Computed values

Si-H bond of Si(SiH3)(OH)2-H, a model cluster for silicon, oxidized by aqueous H2O2 in the presence of HCl, 3 further explicit waters, etchant at 1 mol/L, its parts already together, multistep oxidation by PBE0-D3(BJ)/SMD//B3LYP-D4 (remark: this method missed its lab check) => Gibbs free energy barrier at 25 °C (largest rise from the reactants or any preceding minimum) 93.3 kJ/mol, log10 of the Eyring rate constant per bond (s⁻¹) at 25 °C and 1 M preassociated etchant -3.6
low-cristobalite SiO2 (101) facet terminated by single silanols at 4.9/nm², C atom (in C2H6GaO3; bonded to 3 H and Ga) of the adsorbed product of the step O-GaMe2* + O3 → O-GaMe(OOOMe)* (earlier: GaMe3 binds at O-H and loses Me as CH4), coverage 0.61 per nm² by HSE06 ΔSCF on r2SCAN+rVV10 geometries (remark: its lab check passed, but had no case like this; the product may have lower forms) => binding energy E_b of the carbon 1s level with respect to the vacuum level of the surface without adsorbates (calibrated to one measured line) 289.85 eV
one O atom on free-standing monolayer h-BN with a four-atom hole (one N and its three neighbours) by r2SCAN+rVV10 (remark: not checked against measurements; roughly relaxed, and needn't be a minimum or a saddle) => energy of the atom held in the neck of the largest channel, relative to the free atom 0.61 eV
reaction Ru(cyclo[CH2CHCHCHCHCH])(PhEt)* → Ru(PhEt)* + cyclo[CH2CHCHCHCHCH]* on Ru(10-15), PhEt: ethylbenzene by harmonic transition-state theory on optB88-vdW//rev-vdW-DF2 (remark: the same calculation in rev-vdW-DF2 missed its lab check on barriers; an adsorbate's ring lies on the surface, and has nearly left its metal) => log10(k_1/s⁻¹), forward step, T = 200 °C 10.5, log10(k_1/s⁻¹), forward step, T = 300 °C 10.9, log10(k_1/s⁻¹), forward step, T = 400 °C 11.2, 300 °C reverse rate constant per site at unit coverages, log10(k/s⁻¹) 3.0